N on O's site next to N on O's site in monoclinic ZrO2 in P21/c (charge -1, spin 1/2, on the O site with 4 Zr at a mean 2.21 Å and the O site with 4 Zr at a mean 2.21 Å, about Ci symmetry, nucleus: Zr with 6 O at 2.07 to 2.27 Å and 1 N at 2.27 Å, 2.27 Å from the atom with the most spin, mean of 2 alike) was studied in HSE06 hybrid DFT (remark: this charge is never the stable one; the isotropic part is numerically unsure by about 3 MHz; the isotropic part lacks core polarization), where its isotropic component of the ⁹¹Zr hyperfine tensor equals -12.8 MHz.
The Zr$_{\mathrm{La}}$–V$_{\mathrm{O}}$ pair in hexagonal La$_{2}$O$_{3}$ in P$\bar{3}$m1 (charge +2, spin 1/2, on the O site with 4 La at a mean 2.39 Å, about C3v symmetry, nucleus: Zr with 6 O at 2.14 to 2.18 Å, part of the defect, 4.04 Å from the atom with the most spin) was studied in PBEsol on HSE06 geometries (remark: hardly checked against measurements for such a metal; the isotropic part is numerically unsure by about 3 MHz; the isotropic part lacks core polarization), where its isotropic component of the ⁹¹Zr hyperfine tensor equals 0.06 MHz.
Al on Hf's site next to Ta on Hf's site in HfZrO4 in Pc (polar orthorhombic phase, Hf and Zr in alternate (001) planes, charge -1, spin 1/2, about C1 symmetry, nucleus: Zr with 7 O at 2.08 to 2.29 Å, 3.39 Å from the atom with the most spin) was studied in HSE06 hybrid DFT (remark: hardly checked against measurements for such a metal; the isotropic part is numerically unsure by about 3 MHz; the isotropic part lacks core polarization), where its isotropic component of the ⁹¹Zr hyperfine tensor equals -6.57 MHz.
Within DD-PBE0 on HSE06 geometries, the V$_{\mathrm{O}}$–V$_{\mathrm{O}}$ pair in zircon-type ZrSiO$_{4}$ (charge +1, spin 1/2, about C2v symmetry, nucleus: Zr with 7 O at 2.05 to 2.25 Å, 3.7 Å from the atom with the most spin, mean of 2 alike) (remark: hardly checked against measurements for such a metal; much of the isotropic part may be the PAW potential's error; the isotropic part is numerically unsure by about 3 MHz; the orbital term is left out, and may be large; the isotropic part lacks core polarization) is found to have an isotropic component of the ⁹¹Zr hyperfine tensor of -14.2 MHz.